Computed values

Within PBEsol + Landauer transport, the Σ5 (210)[001] symmetric tilt grain boundary in bcc Mo (remark: the same calculation in r2SCAN missed its lab check) is found to have an area-specific resistance of 0.909 fΩ m², a mean probability of electron backscattering at the interface of 53.3 % and a Landauer conductance per unit area of 0.5857 ×10¹⁵ S/m².
Within PBEsol+SOC + Landauer transport, the Σ11 (441)/(-2-25)[1-10] asymmetric tilt grain boundary in bcc W (remark: the same calculation in r2SCAN missed its lab check) is found to have an area-specific resistance of 1.97 fΩ m², a mean electron reflection probability for incidence from the (441) grain of 59.8 %, a mean electron reflection probability for incidence from the (-2-25) grain of 61.1 % and a Landauer conductance per unit area of 0.3072 ×10¹⁵ S/m².
Within r²SCAN + Landauer transport, the fcc Rh(111) / about 15 Å of melt-quenched TaN / fcc Rh(111) junction (mean of 3 small samples, listed from the bottom up, close-packed rows parallel, the two leads aligned) (remark: this method missed its lab check on sharp joins of pure metals; a learned potential made the glass; it has moments that may be an artifact) is found to have an area-specific resistance of 8.35 fΩ m².
Within PBEsol+SOC + Landauer transport, the bcc W(110)/fcc Cu(111) interface with 15.1 O atoms/nm² (stack order bottom → top, 14:18 coincidence-lattice match, strained by at most 1.3%, twist angle 6° between consecutive crystals' close-packed rows) (remark: the same calculation in r2SCAN missed its lab check on sharp joins of pure metals; an idealized interface) is found to have an area-specific resistance of 5.37 fΩ m², a mean electron reflection probability for incidence from the lower W of 79.4 %, a mean probability of electron backscattering into the upper Cu for incidence from that side of 86.2 % and a Landauer conductance per unit area of 0.1541 ×10¹⁵ S/m².
the Σ9 (111)/(-1-15)[1-10] asymmetric tilt grain boundary in rock-salt TiN was studied in PBEsol + Landauer transport (remark: the same calculation in r2SCAN missed its lab check on pure metals' clean boundaries; a lower structure may exist), where its area-specific resistance equals 1.72 fΩ m², its mean electron reflection probability for incidence from the (111) grain equals 69.9 %, its mean electron reflection probability for incidence from the (-1-15) grain equals 66.3 % and its Landauer conductance per unit area equals 0.3969 ×10¹⁵ S/m².
the fcc Al(111) / Si-terminated fluorite CoSi2(111) junction (stack order bottom → top, 7:4 coincidence-lattice match, strained by at most 0.3%, twist angle 19° between consecutive crystals' close-packed rows) was studied in r²SCAN + Landauer transport (remark: this method missed its lab check on sharp joins of pure metals; an idealized interface), where its area-specific resistance equals 1.71 fΩ m², its mean electron reflection probability for incidence from the lower Al equals 73.1 %, its ⟨R⟩ from the top CoSi2 side equals 55.0 % and its Landauer conductance per unit area equals 0.3740 ×10¹⁵ S/m².
Within LAK + Landauer transport, the bcc Mo(110) / Ta-terminated CuAl2-type Ta2Si(110) junction (stack order bottom → top, 10:3 coincidence-lattice match, strained by at most 2%, twist angle 1° between consecutive crystals' close-packed rows) (remark: the same calculation in r2SCAN missed its lab check on sharp joins of pure metals; an idealized interface) is found to have an area-specific resistance of 2.67 fΩ m², a mean electron reflection probability for incidence from the lower Mo of 79.3 %, a ⟨R⟩ from the top Ta2Si side of 46.3 % and a Landauer conductance per unit area of 0.2351 ×10¹⁵ S/m².
Within PBEsol+SOC + Landauer transport, the Σ3 (110) twist grain boundary in fcc Ir (remark: the same calculation in r2SCAN missed its lab check; may not be converged) is found to have an area-specific resistance of 0.635 fΩ m², a mean probability of electron backscattering at the interface of 55.0 % and a Landauer conductance per unit area of 0.8656 ×10¹⁵ S/m².
Within PBEsol + Landauer transport, the MnP-type NiSi(010) / one sheet of graphene / MnP-type NiSi(010) junction (layers listed bottom up, coincidence at 3:16:3 surface cells, strain ≤ 1.9%, successive twists 10° then 10° between close-packed directions, zigzag direction for the 2D sheet) (remark: the same calculation in r2SCAN missed its lab check on sharp joins of pure metals; an idealized interface; may not be converged; a lower structure may exist) is found to have an area-specific resistance of 4.20 fΩ m², a mean probability of electron backscattering at the interface of 70.5 % and a Landauer conductance per unit area of 0.1680 ×10¹⁵ S/m².
Within PBEsol+SOC + Landauer transport, the Σ3 (110) twist grain boundary in CsCl-type IrAl (remark: the same calculation in r2SCAN missed its lab check on pure metals' clean boundaries) is found to have an area-specific resistance of 10.0 fΩ m², a mean probability of electron backscattering at the interface of 75.3 % and a Landauer conductance per unit area of 0.07525 ×10¹⁵ S/m².
Within PBEsol + Landauer transport, hcp ruthenium(0001) / CsCl-structured RuAl(110) (listed bottom to top, 15:8 surface-cell match, strain ≤ 2%, close-packed rows parallel) (remark: the same calculation in r2SCAN missed its lab check on sharp joins of pure metals; an idealized interface) is found to have an area-specific resistance of 1.07 fΩ m², a mean electron reflection probability for incidence from the lower Ru of 65.4 %, a ⟨R⟩ from the top RuAl side of 57.9 % and a Landauer conductance per unit area of 0.5733 ×10¹⁵ S/m².
the (30-31)[1-210] symmetric tilt grain boundary in hcp Ru was studied in r²SCAN + Landauer transport (remark: this method missed its lab check; a lower structure may exist; may not be converged), where its area-specific resistance equals 0.698 fΩ m², its mean probability of electron backscattering at the interface equals 50.5 % and its Landauer conductance per unit area equals 0.7238 ×10¹⁵ S/m².